DFT results

Task: estimate the PBE result for the (11-20) surface of GaAl3O6 in R-3 (7.3 Å film) (remark: doubtful: it includes the strain energy of another functional's geometry).
Answer: surface energy γ 1.49 J/m²

Task: estimate the PBE result for FeB-type hafnium monosilicide(100) surface (13.6 Å thick film) (remark: doubtful: it includes the strain energy of another functional's geometry).
Answer: surface energy γ 2.51 J/m²

Q: What does MEAM (force field) give for the (010) surface of PtCu3 in C2/m (5.4 Å film)?
A: The surface energy γ is 1.69 J/m².

Task: estimate the PBEsol result for HfTiN(010) surface in Cmmm (11.2 Å thick film).
Answer: surface energy γ 2.84 J/m²